formula  symmetry  case  functional  remark  result  measured
Li2ZrN2  P-3m1  -  r²SCAN  -  crystal density 4.37 g/cm³; signed distance to the hull of all other phases (positive above) -114 meV per atom; cohesive energy of the solid 5.00 eV/atom  -
S2I2  C2, #5  -  r2SCAN, for one domain at 0 K  -  magnitude of the longitudinal piezoelectric coefficient d33 along c 0.0 pC/N  -
CdCa3N  Pm-3m, #221  -  r²SCAN  -  magnetic moment 0.0 μ_B/atom  -
CdYCsSe3  Cmcm, #63  -  r2SCAN+rVV10  -  crystal density 5.09 g/cm³; signed distance to the hull of all other phases (positive above) -7 meV per atom; cohesive energy of the solid 4.04 eV/atom  density 5.114 g/cm³ (orthorhombic, 153 K, calculated from X-ray cell)
IrRuBaAs2  I-4m2, #119  -  r2SCAN+rVV10  -  magnetic moment 0.0 μ_B/atom  -
Rh3Se8  R-3, #148  -  r²SCAN  -  flat-surface solar absorptance 56 %; light transmittance τv of a layer of thickness 200 nm under daylight illumination 0.0 %; reflectance at 633 nm 45 %; quasi-static Q_LSPR (−ε1/ε2) at 633 nm 0.00; polarised reflectance contrast ΔR at 633 nm 13 points  -
CdNa2Se2  Cmc21, #36  -  r2SCAN+rVV10  -  magnetic moment 0.0 μ_B/atom  -
Th2CeO6  I4/mmm, #139  -  r2SCAN+rVV10  -  magnetic moment 0.0 μ_B/atom  -
NaK3F4  Fmm2, #42  -  r²SCAN  -  magnetic moment 0.0 μ_B/atom  -
Sc2Sn3S7  C2/m  -  r2SCAN+rVV10  -  magnetic moment 0.0 μ_B/atom  -
GaTaO4  I41md  -  r²SCAN  -  crystal density 8.03 g/cm³; cohesive energy of the solid 6.34 eV/atom  -
CuLuSi  P63/mmc, #194  wavelength: 633, thickness: 10  PBEsol, for the best-conducting or the mean polarisation  above a zero of ε1 at 0.63 eV that is too damped to count  lowest plasmon energy ħω_p (highest-conductivity or averaged polarization) 15.75 eV  -